According to PBEsol, Hf4TiCrN6 in Cmmm (remark: doubtful: it includes the strain energy of another functional's geometry) has a mixing energy relative to Hf₂TiN₃ and Hf₂CrN₃ in the I4/mmm structure of 3.934 meV per atom.